Within r²SCAN ΔSCF on r²SCAN+rVV10 geometries, a surface Mo atom (bonded to 10 Mo, and to O and Ti of the adsorbate; 0.1 Å above the adsorbate-free surface's top heavy atom; one of 2 alike) beside intact adsorbed Ti(OMe)4 on Mo(110) (clean surface) (surface concentration Γ = 0.89 nm⁻²) (remark: its lab check passed, but had no case like this) is found to have an EB(Mo 3d5/2) (EF = 0, calibrated to one experimental line) of 227.79 eV, a binding energy offset of the molybdenum 3d5/2 photoemission peak from the substrate's own peak of -0.10 eV, a Mo 3d5/2 initial-state shift vs. the substrate line of -0.03 eV and a core-hole screening contribution to the Mo 3d5/2 BE shift relative to the substrate signal of -0.07 eV.